DFT results

Q: What does r2SCAN on r2SCAN+rVV10 geometries give for an F atom (bonded to 2 Zn of the surface) of reacted ClF3 (split into ClF2 (on O and Zn) and F (on Zn)) on bare wurtzite ZnO(10-10) (coverage 0.75 per nm²) (remark: other products may be lower)?
A: The Bader charge on F in the ground state is -0.75 e, the net Bader charge of the core-ionized fluorine atom, core-hole charge included is -0.02 e and the gain in QTAIM electron population of the adsorbate due to the core hole (exaggerates the charge transfer) is 0.25.

Task: estimate the r2SCAN on r2SCAN+rVV10 geometries result for an F atom (in C4F3; bonded to C; F-C 1.36 Å; one of 2 alike) of reacted hexafluorobutadiene (split into 3 × F (on La) and C4F3 (on La and O)) on bare hexagonal La2O3(0001) (coverage 0.83 per nm²) (remark: other products may be lower).
Answer: Bader charge on F in the ground state -0.65 e and difference between the highest and lowest initial-state F 1s shifts of like atoms 0.21 eV

Task: estimate the r2SCAN on r2SCAN+rVV10 geometries result for an F atom (bonded to 5 Mg of the surface) of reacted hexafluorobutadiene (split into C4F5 (on Mg and O) and F (on Mg)) on clean MgO(100) (adsorbate coverage of 0.71 per nm²) (remark: other products may be lower).
Answer: Bader charge on F in the ground state -0.93 e, net Bader charge of the core-ionized fluorine atom, core-hole charge included -0.10 e and gain in QTAIM electron population of the adsorbate due to the core hole (exaggerates the charge transfer) 0.13

Q: What does r2SCAN on r2SCAN+rVV10 geometries give for an F atom (in C2F3O2; bonded to C, and to Y of the surface) of the adsorbed product of the step OH* + CF3COOH → O2CCF3* + H2O on OH-terminated bixbyite Y2O3(111) with a bridging OH density of 3.1 nm⁻² (adsorbate coverage of 0.52 per nm²) (remark: the product may have lower forms)?
A: The Bader charge on F in the ground state is -0.68 e, the net Bader charge of the core-ionized fluorine atom, core-hole charge included is 0.04 e and the gain in QTAIM electron population of the adsorbate due to the core hole (exaggerates the charge transfer) is 0.12.